Calculated properties

| Formula | Symmetry | Case | Functional | Result |
|---|---|---|---|---|
| TiO₂ | #62 | neutral oxygen self-interstitial (Oᵢ), calculated in a cell of 24 atoms | PBE | largest shift of a host atom 0.656 Å |
| NiCo₂Si₆ (100) | #71 | d_slab = 5.7 Å | PBE | surface energy 1.62 J/m² |
| WSiC2 | R3m | - | SevenNet-l3i5 (machine-learned potential) | bulk modulus 260 GPa |
| Cd₃Th (0001) | #194 | d_slab = 9.8 Å | optB86b-vdW | work function 3.72 eV |